Calculations on a free-standing (110) film of 6 cation layers cut from tetragonal (P42/nmc) ZrO2 (indexed on a 3.6 × 3.6 × 5.2 Å cell, with 1 NH3 taken up on each face per 26 Å² cell) with r²SCAN+rVV10 (remark: not checked against measurements; it may have no barrier to the lower form; only metastable) yield a surface stress component parallel to the 5.08 Å lattice vector (positive = tensile) of -0.94 N/m, a diagonal component of the surface stress tensor perpendicular to the 5.08 Å lattice vector (tension taken as positive) of 0.67 N/m and a magnitude of the surface stress f<sub>xy</sub> (x along the 5.08 Å cell edge) of 0.37 N/m.